{"compound": "ordered Hf0.5Zr0.5O2", "space_group": "No. 7", "system": "Co_Hf, polar orthorhombic phase, Hf and Zr in alternate (001) planes, charge 0, spin 5/2, about C1 symmetry, nucleus: Zr with 7 O at 2.05 to 2.29 Å, 3.65 Å from the atom with the most spin", "method": "PBEsol on HSE06 geometries", "remark": "hardly checked against measurements for such a metal; a lower, rearranged state exists; the isotropic part lacks core polarization", "axial hyperfine parameter b of ⁹¹Zr (defined by A∥ = a + 2b) [MHz]": -0.60}
{"compound": "m-zirconium oxide", "system": "S_O, charge +1, spin 1/2, on the O site with 3 Zr at a mean 2.09 Å, about C1 symmetry, nucleus: Zr with 6 O at 2.07 to 2.20 Å and 1 S at 2.47 Å, 2.47 Å from the atom with the most spin", "method": "HSE", "remark": "this charge is never the stable one; the isotropic part lacks core polarization", "axial hyperfine parameter b of ⁹¹Zr (defined by A∥ = a + 2b) [MHz]": 0.64}